First-principles data

- Sr2MgIn2N4 (P21/m): DFT-r2SCAN density ρ 5.45 g/cm³, energy relative to competing phases 73 meV/atom, cohesion energy 3.81 eV per atom, N(EF) 0.03 per eV per atom
- PdGa₂Te₄ (palladium gallium telluride) (C2/m, #12), without spin polarization: r2SCAN+rVV10 density ρ 6.25 g/cm³, cohesion energy 3.31 eV per atom, N(EF) 0.165 per eV per atom
- Ge7S12F4 (P-4): r2SCAN+rVV10 density ρ 3.26 g/cm³, cohesion energy 3.86 eV per atom
- Al2HfTe5 (P21/m): r2SCAN+rVV10 density ρ 5.58 g/cm³, energy relative to competing phases 19 meV/atom, cohesion energy 4.01 eV per atom, N(EF) 0.12 per eV per atom